| crystal | space group | system | functional | remark | result |
|---|---|---|---|---|---|
| BiAlO3 (bismuth aluminum oxide) | No. 155 | - | r2SCAN | - | average volume per atom 12.2 A^3/atom |
| Ti-V-W compound TiVW | No. 74 | in the unit cell of ZrVW | PBEsol | - | electronic DOS in a window of about ±0.2 eV centered on the Fermi energy 1.568 states/eV per atom |
| ordered Ta1.5Nb0.5O5 | No. 6 | - | LDA | - | smallest first-neighbour distance of tantalum 1.803 Å; largest Ta–ligand distance in the first coordination shell 2.029 Å |
| MoVS4 | P-6m2 | - | r2SCAN | doubtful: it includes the strain energy of another functional's geometry | formation energy -1.03 eV atom⁻¹ |
| MgSnO2 | P42mc | - | r2SCAN | - | E − E(Imma ordering) 17.89 meV/atom |
| Co2Ni2SiGe | Pm | - | PET-OMat-S (machine-learned potential) | - | bulk modulus K 191 GPa |
| MgCdZnTe3 | P3m1 | - | PBEsol | - | bulk modulus K 41 GPa |
| MoHfS2Te2 | No. 156 | - | optB88-vdW | - | electronic DOS in a window of about ±0.2 eV centered on the Fermi energy 0.354 states/eV per atom |
| Na3Cr2Co2O8 | Pmmn | - | PBE+U | - | maximum atom-resolved spin moment 2.830 μ_B |
| Mn-Ir-Au compound MnIr2Au | No. 25 | - | PBE | not the ground state | magnetic moment per atom 0.78 μ_B/atom |
| InGaAl2N4 | Pmm2 | - | PET-OMAD-S (machine-learned potential) | - | formation energy -0.67 eV atom⁻¹ |
| Ga2AlPAs2 | Imm2 | +2.4% uniaxial strain along [001], other dimensions held | PBE | - | E_strain 4.128 meV/atom; uniaxial stress (tension positive) 2.522 GPa |
| Pt-Pd-Zn compound PtPdZn2 | No. 47 | +2% (001) biaxial strain | PBE | doubtful: it includes the strain energy of another functional's geometry | E_strain -5.511 meV/atom |
| defect chalcopyrite cadmium indium telluride | - | - | LDA | doubtful | mean clamped-ion dielectric constant 11.05; long-wavelength index of refraction (isotropic average) 3.324 |
| HfZrSn2O8 | I-4 | - | r2SCAN | doubtful: it includes the strain energy of another functional's geometry | formation energy -2.82 eV atom⁻¹ |
| ordered Mo0.5W0.5O3 | No. 99 | - | PBEsol | - | formation energy -2.10 eV atom⁻¹ |